Crystal; Symmetry; Method; Remark; Magnetization M [μB per atom]
Nd2SSi; I41/amd, no. 141; r²SCAN+rVV10; 4f moments left out; 0.0
F48Ga7Ti8V; P-1, no. 2; r²SCAN+U; the magnetic order is undecided; 0.2
B7Fe8Li16NiO32; C2, no. 5; HSE; the magnetic order is undecided; 0.0
SrPd2Zn3; P6/mmm; MS2; -; 0.0
AgAs7In24Se48; P1, no. 1; r²SCAN+rVV10; -; 0.0
GaK3Se3; P21/c, no. 14; r²SCAN; -; 0.0
Al2SiTe; I-42d, no. 122; r²SCANh; -; 0.0
double perovskite CeIrO6Sr2; -; r²SCAN; the magnetic order is undecided; 0.1
BiMg2O2(PO4); Cmcm; r²SCAN+rVV10; -; 0.0
MnSn2I6; C2/m; r²SCAN+U+rVV10; the magnetic order is undecided; 0.0
CdCu16Fe7Se32Sn8; I-42m, no. 121; r²SCAN; -; 0.0
BaGeLi2Te4; I-42m, no. 121; r²SCAN; -; 0.0